DFT results

crystal  space group  case  theory  remark  isotropic part of the ¹¹⁵In hyperfine interaction [MHz]  axial component of the ¹¹⁵In hyperfine tensor, (A∥ − a_iso)/2 [MHz]
zinc-blende InP  F-43m  Ga-on-P substitution (Ga_{P}), charge 0, spin 1, about C3v symmetry, nucleus: In with 4 P at 2.56 Å, 6.46 Å from the atom with the most spin, mean of 6 alike  PBEsol on HSE06 geometries  the ground state is unsure; the isotropic part lacks core polarization  22.0  3.81
bixbyite In2O3  Ia-3  Mg on In's site next to Sn on In's site, charge +1, spin 1/2, on the In site with 6 O at a mean 2.18 Å and the In site with 6 O at a mean 2.19 Å, about C1 symmetry, nucleus: In with 6 O at 2.13 to 2.27 Å, 4.64 Å from the atom with the most spin  DD-PBE0 on HSE06 geometries  the isotropic part lacks core polarization  -69.2  3.58